Simulation summary

HSE06-D3(BJ)//r2SCAN+rVV10 run on amorphous SiO2 with 4.1×10¹⁴ OH/cm², reaction O-H* + SiMe(NMe2)3 → O-SiMe(NMe2)2* + HNMe2 (SiMe(NMe2)3 = tris(dimethylamino)(methyl)silane), 1.45 nm² cell (remark: not checked against measurements; one patch of a glass that a learned potential made; the slab has a lower form) finished: energy change of reaction from isolated reactants to adsorbed products = -1.61 eV, net reaction energy with reactants and products at infinite separation = -1.36 eV, reaction energy for desorption of the gaseous product = 0.25 eV
r2SCAN+rVV10 run on Si(111) with one H on each top Si atom, etch step (*Si)SiHF2 → *SiF + SiHF(g) (SiHF leaving), 1.15 nm² cell (remark: this method missed its lab check on desorption) finished: energy of reaction with the products at infinite separation = 2.95 eV
optB88-vdW//rev-vdW-DF2 run on reaction Al(CH3CH(CH2)CH3)(dmap)* → Al(CH3CH(CH2)CH3)* + dmap* on Al-terminated θ-CuAl2(001), dmap: 1-dimethylamino-2-propoxide (remark: this method puts whole depositions too far uphill) finished: ΔE_r (each adsorbed species calculated separately) = 0.38 eV
RPBE//rev-vdW-DF2 run on CH3O(ads) → CH3(ads) + O(ads) on the Ru(0001) surface (remark: not checked against measurements) finished: ΔE_r (each adsorbed species calculated separately) = -0.77 eV
ωB97M-V//r2SCAN+rVV10 run on amorphous TiO2 with 4.1×10¹⁴ OH/cm², reaction Ru(tmm)(CO)3 → Ru(tmm)(CO)2* + CO (Ru(tmm)(CO)3 = tricarbonyl(trimethylenemethane)ruthenium) at a full inhibitor layer of ethanol (bound by EtOH + OH* → C2H5O* + H2O; 4.1 per nm²), less one molecule per cell,, 1.46 nm² cell (remark: not checked against measurements; one patch of a glass that a learned potential made) finished: energy change of reaction from isolated reactants to adsorbed products = 0.51 eV, net reaction energy with reactants and products at infinite separation = 0.79 eV
RPBE//r2SCAN+rVV10 run on bare Mo(110), reaction phenol → OPh* + H* (by O-H scission), 1.12 nm² cell (remark: not checked against measurements) finished: energy change from isolated reactants to adsorbed products, surface annealed = -1.99 eV
RPBE//r2SCAN+rVV10 run on bare W(110) surface, reaction SiMe3(NHSiMe3) → Si2C5H16N* + CH3* (SiMe3(NHSiMe3) = hexamethyldisilazane), 1.13 nm² cell (remark: not checked against measurements) finished: energy change from isolated reactants to adsorbed products, surface annealed = 0.40 eV
rev-vdW-DF2 run on elementary step Ta(CH3O)3(NH3)(ad) → Ta(CH3O)2(NH3)(ad) + CH3O(ad) on ε-TaN(10-11) terminated by N atoms (remark: this method puts whole depositions too far uphill) finished: ΔE_r (each adsorbed species calculated separately) = -0.57 eV
r2SCAN+rVV10 run on hydroxylated α-Al2O3(0001) surface (15.3 bridging OH nm⁻²), reaction O-H* + O-AlCl2* → (O)2AlCl* + HCl (later ligand exchange; following O-H* + AlCl3 → O-AlCl2* + HCl; the grafted Al is bonded to one O and two OH of the surface), 1.37 nm² cell (remark: not checked against measurements) finished: overall reaction energy, products separated = 0.87 eV, reaction energy to the separated products at the best site found = 0.79 eV, ΔE_rxn (adsorbed products, before desorption) = 0.40 eV, energy cost of desorbing the gaseous product from the surface = 0.47 eV
rev-vdW-DF2 on r2SCAN+rVV10 geometries run on a-SiN:H with 20 at.% H (Si44N62H26 model), reaction Si-N + NH3 → Si-NH2 + H-N of one molecule with one Si-N bond, mean over 3 typical bonds (remark: the same calculation in r2SCAN+rVV10 missed its lab check on reaction energies; the glass is a bond-switching model; at some sites the attacked bond doesn't fully break) finished: reaction energy relative to the gas-phase molecule and the pristine glass (negative = exothermic) = 2.40 eV
rev-vdW-DF2 run on Cl atom transfer from adsorbed SiCl3 to the Si-terminated (112) surface of tetragonal MoSi2, leaving SiCl2* (remark: not checked against measurements) finished: ΔE_r (each adsorbed species calculated separately) = -0.32 eV
optB88-vdW//r2SCAN+rVV10 run on a-Si3N4 with an areal density of 4.3 per nm² for NH2 and 4.3 per nm² for NH, reaction NMe3 → C3H9N* (in which the surface's N-Si bond parts; NMe3 = trimethylamine), 1.16 nm² cell (remark: not checked against measurements; its edge-sharing tetrahedra may be unusually reactive; one patch of a glass that a learned potential made; other bonds change too; the slab has a lower form) finished: energy change of reaction from isolated reactants to adsorbed products = -0.59 eV